Computed values

TaTiW$_{2}$ (space group Pmmm, #47) was studied in WC, where its E$_{form}$ equals -0.02 eV/atom.